Calculated properties

We ran DFT (r2SCAN) on LaAl₂B₂ in #164 and found that its calculated E_gap is 0.0 eV.
We ran DD-RSH-CAM on AlB₅N₆ in #156 (under 2.5 GPa pressure) and found that its calculated direct gap Eg,dir is 7.213 eV.
When AgHg₂BSe₄ in #82 ((001) plane strained biaxially by -0.8%) is calculated with MACE-MPA-0 (machine-learned potential), the atomic volume is 25 Å^3/atom.
We ran HSE06+BSE on In2Hf2O7 in C2/m (on the lattice of Sc2Hf2O7) and found that its 589 nm refractive index with excitonic contributions included is 2.051.
When CsCuCdS2 in Cmme is calculated with DFT (PBEsol), the atomic volume is 26 Å^3/atom.
When Ag₂TiCrS₄ in #10 is calculated with hybrid DFT (HSE06) (remark: doubtful), the largest atomic spin magnetic moment is 2.960 μ_B.
When CoRuPd2Si2 in P-4m2 is calculated with AM05, the density of states within about 0.4 eV of the Fermi energy is 0.834 states/eV per atom, the electron spin polarization in an energy window around EF is -41.14 % and the largest atomic spin magnetic moment is 1.139 μ_B.
When Ba₂GaO₃Cl in #129 is calculated with DFT (r2SCAN), the E_f is -2.7 eV atom⁻¹.